DFT results

* intermetallic ZrCuSn (P6_3mc): PET-OMat-S (machine-learned potential) C44 73.90 GPa, Hill-averaged Poisson ratio 0.250, longitudinal sound velocity vl (polycrystalline) 4.801 km s⁻¹, S-wave velocity of the polycrystalline material 2.773 km s⁻¹, Debye temperature (elastic) 343.2 K